{"compound": "Cr2Tm2O7", "space_group": "P21", "method": "r2SCAN+U", "remark": "4f moments left out; the magnetic order is undecided", "total magnetic moment per atom [μB/atom]": 0.36}
{"compound": "Pd3CoAs2", "space_group": "P-62m", "method": "r2SCAN", "heat of formation [eV per atom]": -0.28}
{"compound": "LaYb2N3", "space_group": "R-3m", "method": "r2SCAN", "total magnetic moment per atom [μB/atom]": 0.00}
{"compound": "Zn3InAsTe3", "space_group": "Pmm2", "system": "light: sun, lifetime: 1, gap: HSE06, bands: semilocal", "method": "HSE06, with r2SCAN's spin-orbit correction", "theoretical band gap E_g in the photovoltaic cell [eV]": 1.47}
{"compound": "AlPa2C2", "space_group": "P4/nmm", "method": "r2SCAN", "total magnetic moment per atom [μB/atom]": 0.00}
{"compound": "Ir2GaFe3O9", "space_group": "P63/mcm", "method": "r2SCAN", "modulus of elasticity in shear [GPa]": 78, "Young's modulus of elasticity [GPa]": 207}
{"compound": "CuCoCr2Te6", "space_group": "Pmm2", "method": "r2SCAN+rVV10", "remark": "the magnetic order is undecided", "maximum atomic magnetic moment μ_max [μ_B]": 3.06, "saturation magnetization [T]": 0.26, "modulus of the electron spin polarization P(E_F) [%]": 21, "energy change from FM to the most stable non-FM ordering [meV per magnetic atom]": 0.0}
{"compound": "FeV", "space_group": "Fd-3m", "method": "r2SCAN", "ρ [g cm⁻³]": 7.23, "cohesive energy [eV per atom]": 4.74, "DOS(E_F) [per eV per atom]": 0.321}
{"compound": "MnO3", "space_group": "Pm-3m", "method": "r2SCAN", "ρ [g cm⁻³]": 3.76, "energy above the convex hull of competing phases [meV per atom]": 722, "cohesive energy [eV per atom]": 3.71, "DOS(E_F) [per eV per atom]": 1.28}
{"compound": "HfSn3O5", "space_group": "P21/c", "method": "r2SCAN+rVV10", "ρ [g cm⁻³]": 7.45, "energy above the convex hull of competing phases [meV per atom]": 44, "cohesive energy [eV per atom]": 5.70}
{"compound": "HfVF6", "space_group": "Fm-3m", "method": "r2SCAN", "heat of formation [eV per atom]": -3.69}
{"compound": "LaHg2", "space_group": "P6/mmm", "method": "r2SCAN", "resistivity–MFP product [10⁻¹⁶ Ω m²]": 13.3, "(ρλ)_min (best transport axis) [10⁻¹⁶ Ω m²]": 8.5, "worst-axis ρλ product [10⁻¹⁶ Ω m²]": 18.6, "spin polarization of the current (negative for minority spin) [%]": 12}
{"compound": "TaNb3Be4B4", "space_group": "P42cm", "method": "HSE06", "theoretical band-gap energy [eV]": 0.00}
{"compound": "Mo3N4", "space_group": "P21/c", "method": "r2SCAN", "ρ [g cm⁻³]": 7.54, "cohesive energy [eV per atom]": 5.70, "DOS(E_F) [per eV per atom]": 0.07}
{"compound": "CsCl-type PtSc", "method": "r2SCAN", "ρ [g cm⁻³]": 11.25, "cohesive energy [eV per atom]": 6.16, "DOS(E_F) [per eV per atom]": 0.543}
{"compound": "PdNaKTe2", "space_group": "Cmc21", "method": "r2SCAN+rVV10", "mean atomic volume [Å3/atom]": 29.6}